Computed values

- YMoC2 (#62): r2SCAN incompressibility 205 GPa
- SrZn2Ge2 (#139): r2SCAN incompressibility 61 GPa
- calcium dihydrogen diphosphate (#15): r2SCAN incompressibility 51 GPa
- SrRh6As4 (#187): r2SCAN incompressibility 179 GPa